Task: estimate the PBE0-D3(BJ)//ωB97X-D3(BJ) result for the gas-phase dissociation CHF2CH2 → CH2=CF2 + H (parent molecule: 2,2-difluoroethyl radical) (remark: not checked against measurements).
Answer: bond cleavage energy at 0 K 1.54 eV

Task: estimate the rev-vdW-DF2 result for the reaction 10 TaN(s) + (CH3)2NNH2(g) → 2 Ta5N6(s) + 2 CH4(g) (remark: not checked against measurements).
Answer: reaction energy (electronic) -3.41 eV, ΔG_rxn (200 °C, each gas at 1 bar) -4.39 eV, ΔG_rxn (300 °C, each gas at 1 bar) -4.54 eV and ΔG_rxn (400 °C, each gas at 1 bar) -4.68 eV

Q: What does harmonic transition-state theory on RPBE//rev-vdW-DF2 give for surface decomposition of CH₂CHC* to CH₂CC* + H* on the Al termination of Al₃Ti(110)?
A: The log10(kf/s⁻¹) at 200 °C is 1.9, the log10(kf/s⁻¹) at 300 °C is 3.9, the log10(kf/s⁻¹) at 400 °C is 5.4 and the log10 of the reverse rate constant in s⁻¹ at 300 °C, per site at unit coverages is 7.6.

Task: estimate the RPBE//rev-vdW-DF2 result for H transfer from adsorbed CH₂N to the Mo/Si-terminated tetragonal MoSi₂(110) surface to give HCN* and H* (remark: not checked against measurements).
Answer: reaction energy relative to isolated adsorbed species, without coadsorbate interactions 0.35 eV

Q: What does DFT-HSE06 give for tetragonal (P42/nmc) HfO2 with Y on 6.25% of the cation sites, compensating vacancies on 1.56% of the O sites and uncompensated vacancies on 1.56% of the O sites (stress-free, one quasi-random Hf30Y2O62 cell) (remark: not checked against measurements; the tetragonal cell is distorted, and is tetragonal only on average)?
A: The one third of the trace of the optical dielectric tensor is 4.51.

Q: What does HSE06 on r²SCAN geometries give for B-substituted Ge (Fd-3m, dopant site fraction 3.12%, dopant density 1.4×10²¹ cm⁻³) (periodic dopants in charge state q = 0, undoped lattice parameters from r2SCAN, w/o SOC, CB edge taken as Ec(L)) (remark: this method missed its lab check; the band edge that is followed isn't the host's outermost in this method)?
A: The calculated change in Eg with doping (host-like valence edge to host-like conduction edge) is -0.089 eV.

Task: estimate the r²SCAN+rVV10 result for the P21/c monoclinic phase of ZrO₂ with Ba dopants on 6.25% of cation sites and W co-dopants on 6.25% (zero pressure, one Zr₂₈Ba₂W₂O₆₄ SQS) (remark: not checked against measurements).
Answer: one third of the trace of the optical dielectric tensor 4.88

Task: estimate the optB86b-vdW on r²SCAN geometries result for the point defect Co_V in divanadium nitride (P3̄1m) (remark: not checked against measurements).
Answer: Co impurity formation energy, referenced to bulk Co and bulk V 1.93 eV

Task: estimate the optB88-vdW//r²SCAN+rVV10 result for tetrakis(dimethylamido)hafnium adsorbed on a full inhibitor layer of ethanol (bound by EtOH → C2H5O* + ½ H2; 4.7 per nm²) on clean Cu(111) (1.48 nm² supercell) (remark: not checked against measurements).
Answer: molecular adsorption energy (negative if bound) -0.82 eV

Q: What does r²SCAN on PBEsol geometries give for random substitution of molybdenum by aluminum in Al-Mo compound Al₈Mo₃ (C2/m) (c = 6.1/100 per lattice site, or 22% relative to Mo sites only)?
A: The DOS at EF is 0.29 states/(eV atom).

Task: estimate the ωB97M-V//r²SCAN+rVV10 result for the reaction PH2(tBu) → C4H10P* + H* (by P-H scission, with the H going to the surface's O, opening one of the surface's Si-O bonds; PH2(tBu) = (tert-butyl)phosphine) on SiOCH, modeled as methylated amorphous SiO₂ with 2.8 Si-CH₃ and 1.4 OH per nm² (1.45 nm² supercell) (remark: r2SCAN+rVV10 missed its lab check on barriers; one patch of a glass that a learned potential made; the slab may have a lower form).
Answer: activation energy from the adsorbed state 3.13 eV and saddle-point energy relative to the isolated reactants 2.45 eV

Q: What does ωB97M-V//ωB97X-D3(BJ) give for gaseous Mo(CO)(PF3) (name: carbonyl(trifluorophosphine)molybdenum) (remark: not checked against measurements; a ground state's spin is unsure; spin-contaminated)?
A: The vertical electron affinity (VEA) is 1.12 eV.

Task: estimate the DFT-r2SCAN result for V_O defect in amorphous In-Ga-Zn oxide, In/Ga/Zn = 5/1/6 (sample-averaged) (remark: a learned potential made the glass; not checked against measurements).
Answer: percolation barrier for migration, referenced to the deepest site, charge +2 1.18 eV

Q: What does DFT-PBEsol give for the (2̄03) twinning boundary in the β polymorph of Ga₂O₃ (remark: not checked against measurements; may depend on the cell's size)?
A: The work of separation is 1.53 J/m².

Q: What does scalar-relativistic ωB97M-V give for an isolated pair of neutral Cr and Sn atoms (lowest electronic state found, relative to the separate atoms) (remark: not checked against measurements)?
A: The E_int at R = 0.3 Å is 7750.9 eV, the E_int at R = 0.35 Å is 5221.9 eV, the E_int at R = 0.4 Å is 3652.9 eV, the E_int at R = 0.45 Å is 2644.3 eV, the E_int at R = 0.5 Å is 1954.5 eV and the E_int at R = 0.6 Å is 1060.0 eV.

Task: estimate the HSE06 on r²SCAN geometries result for an In atom (bonded to 5 O; 2.64 Å from the defect) at an O vacancy holding two H (charge +2; as one H on metal and a hydroxyl; the missing O was bonded to 2 In and 2 Zn; nearest metals In at 2.0 Å, In at 2.2 Å, Zn at 2.2 Å, Zn at 2.3 Å and Ga at 3.4 Å) in low-density amorphous InGaZnO₄ (5.24 g/cm³) (remark: such values missed their lab check, which had only other elements; a learned potential made the glass).
Answer: indium-115 quadrupolar coupling C_Q -230 MHz

Q: What does r²SCAN+rVV10 give for initially bare Si0.5Ge0.5(100), with buckled dimers (p(2×2)), after adsorbing 6.5 HF per nm² (1.23 nm² surface cell) (remark: a rebuilt layer, which a real surface needn't reach; from a provisional projection; one random arrangement of the alloy)?
A: The mean ICOHP of the intact back bonds to Ge, Si before the modification (surface Ge bonded to 1 H of the added atoms) is -4.75 eV and the mean ICOHP of the intact back bonds to Ge, Si after the modification (surface Ge bonded to 1 H of the added atoms) is -5.33 eV.

Q: What does transition-state theory on HSE06-D3(BJ)//r²SCAN+rVV10 give for the reaction O-H* + MoOF4 → O-MoOF3* + HF on Cu₂O(100) with 5.6×10¹⁴ cm⁻² bridging OH (copper native oxide model) (surface cell area 1.43 nm², p = 10 Pa) (remark: r2SCAN+rVV10 missed its lab check on sticking probabilities; a lower path may exist; its electronic state is in doubt)?
A: The lg(k_rev/s⁻¹), T = 250 °C is 8.8 and the log10 of the reactive sticking coefficient at 250 °C is 0.0.

Task: estimate the scalar-relativistic CCSD(T) result for an isolated neutral Na–Mn atom pair (lowest electronic state found, head-on collision, vs. center-of-mass energy) (remark: not checked against measurements).
Answer: closest-approach distance at 3000 eV 0.2655 Å

Q: What does RPBE at r²SCAN's lattice give for a nearest-neighbor Fᵢ–Fᵢ pair in diamond cubic silicon (charge 0, C2h symmetry, local vibrational mode: the highest of 2 found about its light atoms) (remark: further local modes may be missing)?
A: The harmonic wavenumber for a supercell of 64 lattice sites with single-k-point sampling is 546 1/cm.

Q: What does ωB97X-D3(BJ) give for gaseous MoH(CO)3 (name: tricarbonylhydridomolybdenum)?
A: The ZPE is 0.822 eV, the lowest harmonic frequency is 81 1/cm and the highest harmonic frequency is 2136 1/cm.

Q: What does DFT-r2SCAN give for ScCd3 (P63/mmc) (r2SCAN structure)?
A: The a-axis ρ₀λ figure of merit in the constant-mean-free-path approximation is 15.0 ×10⁻¹⁶ Ω m², the ρλ along the c axis at constant λ is 13.1 ×10⁻¹⁶ Ω m² and the resistivity × mean free path (constant MFP, based on direction-averaged conductivity) is 14.3 ×10⁻¹⁶ Ω m².

Task: estimate the RPBE on r²SCAN+rVV10 geometries result for a single Pd atom adsorbed on unsupported monolayer h-BN with an O-substituted B vacancy (3 rim sites occupied by O) (remark: not checked against measurements).
Answer: permeation barrier across the sheet, referenced to the landing site 2.02 eV

Q: What does HSE06 + transition-state theory with a kT/h prefactor give for an undercoordinated Si atom with three C neighbours near the interface of 4H-SiC/SiO₂ on the polar faces of the 4H-SiC (0.8 Å into the 4H-SiC from interface 1, the Si face, (0001), of 4H-SiC against SiO2, total charge 0, reaction: Si-H → H in one of that atom's back bonds) (remark: one path at one site in one model; this method missed its lab check)?
A: The log10 kf (kf in s⁻¹, ZPE-corrected) at 125 °C is -28.7 and the log10 kf (kf in s⁻¹, ZPE-corrected) at 400 °C is -11.5.